[r2SCAN+rVV10] an O vacancy near the interface of amorphous HfO2 on monolayer MoS2, 1.1 Å into the amorphous HfO2 from interface 1, at a site bonded to 2 Hf (remark: one site in one model; one charge is only metastable; the defect moves or rebonds away from this site; not converged with the cell's size; a lower structure may be missing; the same calculation in HSE06 missed its lab check): transition level above valence band of monolayer MoS2 (+2/0) = 2.67 eV
[HSE06+D3(BJ)] an S vacancy with added 2 F near the interface of amorphous SiO2 on monolayer MoS2, 1.5 Å into the monolayer MoS2 from interface 1 (remark: one site in one model; one charge is only metastable; a nearby site is lower; a lower state of another sort isn't counted; this method missed its lab check): transition level above valence band of monolayer MoS2 (+1/0) = -0.13 eV